Simulation summary

formula  symmetry  case  theory  remark  result  experiment
intermetallic Li3Ca  #221  -  DFT (PBE)  -  density of electronic states g(E) within roughly 0.4 eV on either side of the Fermi level 0.733 states/eV per atom; free-carrier plasma energy averaged over all directions 5.654 eV; ρ0λ averaged over transport directions 10.26 10⁻¹⁶ Ω m²  -
SiSbAsO7  #173  -  HSEsol  -  computed band-gap energy 4.14 eV  -
tetragonal LaC2  I4/mmm  (110) surface, 14.0 Å film  DFT (r2SCAN)  -  density of electronic states g(E) within roughly 0.2 eV on either side of the Fermi level 0.310 states/eV per atom  -
InBPSb (11-20) surface  #156  t_film = 7.9 Å  DFT (PBE)  -  average nearest-neighbor distance ⟨dNN⟩ 2.163 Å; slab thickness between the outermost nuclei 6.444 Å; minimum nearest-neighbour distance 1.863 Å  -
L10 CuPd  -  -  PET-OMAD-S (machine-learned potential)  doubtful: the cell and its end members may not have kept one structure  enthalpy of mixing ΔH_mix with respect to pure Fm-3m palladium and Fm-3m copper -105.9 meV per atom  -
K3P (potassium phosphide)  #194  (0001) face, t_film = 15.2 Å  DFT (r2SCAN)  doubtful: it includes the strain energy of another functional's geometry  γ_surf 0.25 J/m²  -
Na3Y3Se5S  Cm  -  SevenNet-0 (machine-learned potential)  -  V/N 25.6 A^3/atom  -
β-CsCl (001) surface  -  t_film = 10.4 Å  DFT (PBE)  -  conduction band minimum below the vacuum level 1.08 eV  -
BiScSTe2  -  2D sheet  DFT (PBE)  doubtful  conduction band minimum below the vacuum level 4.89 eV  -
Al3NP2  #21  neutral P self-interstitial (P_i), relative to the pure elements, supercell of 24 atoms  DFT (PBEsol)  -  E_f 2.24 eV  -
In2GaAl3N6 (indium gallium aluminum nitride)  #8  -  DFT (PBEsol)  -  V/N 12.1 A^3/atom  -
HfTiGeSi3  C2  (100) surface, 6.5 Å film  PET-OMat-S (machine-learned potential)  -  γ_surf 1.57 J/m²  -
Pt4Tl2Bi3I3  Cm  sheet, 1 layer  r2SCAN+D3(BJ)  -  E_f -0.21 eV/atom  -
ScCdSn  P-62m  -  DFT (PBE)  -  computed band-gap energy 0.00 eV  -
Ga2S3 (gallium sulfide)  #148  -  DFT (r2SCAN)  -  lattice constant a 6.113 Å; lattice parameter c 17.38 Å; density ρ 4.175 g/cm^3; average nearest-neighbor distance ⟨dNN⟩ 2.418 Å; minimum nearest-neighbour distance 2.407 Å  Ga2S3 (Cc): density = 3.75 g/cm³
intermetallic NiCu2Al (110) surface  #216  t_film = 4.0 Å  DFT (r2SCAN)  -  density of electronic states g(E) within roughly 0.2 eV on either side of the Fermi level 0.480 states/eV per atom  -